{"compound": "Sc3CoB7", "space_group": "Cmcm", "method": "r2SCAN", "wavelength of the reflectance dip [nm]": 510, "reflectance at the local minimum of the reflection spectrum [%]": 41}
{"compound": "Mg2IrAu", "space_group": "P4/mmm", "method": "r2SCAN", "wavelength of the reflectance dip [nm]": 460, "reflectance at the local minimum of the reflection spectrum [%]": 52}
{"compound": "Ti2SbS6", "space_group": "C2/m", "method": "r2SCAN+rVV10", "wavelength of the reflectance dip [nm]": 420, "reflectance at the local minimum of the reflection spectrum [%]": 25}
{"compound": "La3Mg3Pt2In", "space_group": "P-62m", "method": "r2SCAN", "wavelength of the reflectance dip [nm]": 400, "reflectance at the local minimum of the reflection spectrum [%]": 42}
{"compound": "Sr2RhPdIn4", "space_group": "Amm2", "method": "r2SCAN", "wavelength of the reflectance dip [nm]": 550, "reflectance at the local minimum of the reflection spectrum [%]": 47}
{"compound": "CuTe (copper monotelluride)", "space_group": "P4/nmm", "method": "r2SCAN+rVV10", "wavelength of the reflectance dip [nm]": 480, "reflectance at the local minimum of the reflection spectrum [%]": 11}
{"compound": "NiAgIn", "space_group": "Cmcm", "method": "r2SCAN", "wavelength of the reflectance dip [nm]": 580, "reflectance at the local minimum of the reflection spectrum [%]": 47}
{"compound": "CaPtSi2", "space_group": "Cmcm", "method": "r2SCAN", "wavelength of the reflectance dip [nm]": 560, "reflectance at the local minimum of the reflection spectrum [%]": 36}
{"compound": "Ac2IrTe", "space_group": "R-3m", "method": "r2SCAN+rVV10", "wavelength of the reflectance dip [nm]": 550, "reflectance at the local minimum of the reflection spectrum [%]": 31}
{"compound": "MgNi4Sb", "space_group": "F-43m", "method": "r2SCAN", "wavelength of the reflectance dip [nm]": 390, "reflectance at the local minimum of the reflection spectrum [%]": 47}
{"compound": "La2AgGa", "space_group": "Fm-3m", "method": "r2SCAN", "wavelength of the reflectance dip [nm]": 630, "reflectance at the local minimum of the reflection spectrum [%]": 54}
{"compound": "Sb2Se", "space_group": "P2/m", "method": "r2SCAN+rVV10", "wavelength of the reflectance dip [nm]": 640, "reflectance at the local minimum of the reflection spectrum [%]": 72}